Simulation summary

NaCu3TiSe4 [P-43m], Mg substituting for Na, 1 in 4
functional: GGA-PBE
cell spin magnetic moment: 0.979 μB
largest atomic spin magnetic moment: 0.172 μB

Al3NPAs [Imm2], neutral As interstitial, 30-atom cell
functional: vdW-DF-C09
cell spin magnetic moment: 0.934 μB
largest atomic spin magnetic moment: 0.346 μB

carbon (C), B_C defect in a sheet, 12.5% B
functional: PW91
remark: doubtful
cell spin magnetic moment: 0.166 μB
largest atomic spin magnetic moment: 0.070 μB

ZnZrF6 [Fm-3m], neutral Zr vacancy, 32-atom cell
functional: r2SCAN meta-GGA
cell spin magnetic moment: 4 μB
largest atomic spin magnetic moment: 0.412 μB

orthorhombic Li4Cl3Br [#65], Se_Br defect, 1 in 4
functional: GGA-PBE
remark: doubtful
cell spin magnetic moment: 0.333 μB
largest atomic spin magnetic moment: 0.105 μB

CaZn3O4 [Amm2], N substituting for O (next to 2 Ca and 2 Zn), 25% N
functional: r2SCAN meta-GGA
cell spin magnetic moment: 0.999 μB

CaC2-type barium peroxide, F_O defect, 10% F
functional: GGA-PBE
remark: doubtful: the moment doesn't fit the electron count, so bands are partly filled on this k-mesh
cell spin magnetic moment: 0.840 μB
largest atomic spin magnetic moment: 0.481 μB

triclinic BaSrCd4P4 [#2], Ge_P defect (site 1 of 2), 1 in 12
functional: r2SCAN meta-GGA
remark: doubtful
cell spin magnetic moment: 0.213 μB
largest atomic spin magnetic moment: 0.046 μB

tetragonal Ag2CdO4 [#141], neutral V_Ag defect, 28-atom cell
functional: PBEsol+D3(BJ)
remark: doubtful
cell spin magnetic moment: 3 μB

Cd3HgZnSe5 [P1], Bi substituting for Se (site 4 of 6), 1 in 20
functional: GGA-PBEsol
remark: doubtful
cell spin magnetic moment: 0.308 μB
largest atomic spin magnetic moment: 0.037 μB

hexagonal K2Be2AsP [#187], Te_As defect, 1 in 4
functional: r2SCAN meta-GGA
remark: doubtful: the moment doesn't fit the electron count, so bands are partly filled on this k-mesh
cell spin magnetic moment: 0.555 μB
largest atomic spin magnetic moment: 0.042 μB

orthorhombic MoSeTe [#51], In_Mo defect (next to 2 Se and 4 Te), 1 in 8
functional: DFT-LDA
remark: doubtful
cell spin magnetic moment: 0.333 μB
largest atomic spin magnetic moment: 0.100 μB